DFT results

| Compound | System | Method | Remark | Result |
|---|---|---|---|---|
| Ir(100) slab with a CN adsorbate layer | in-plane cell area 1.19 nm² | RPBE//rev-vdW-DF2 | lies above a mixture of thinner and denser layers in rev-vdW-DF2 | ΔE_f per adsorbate at θ = 10.9 nm⁻² (ref. CH4(g), NH3(g), H2(g)) 3.27 eV |
| atomic chlorine adsorbed as a layer on Al-terminated Ni2Al3(10-11) | in-plane cell area 1.21 nm² | r2SCAN+rVV10//rev-vdW-DF2 | not checked against measurements; the surface itself rearranges | adlayer formation energy per adsorbate at 11.6/nm², with gas-phase Cl2 as the reference state -2.29 eV |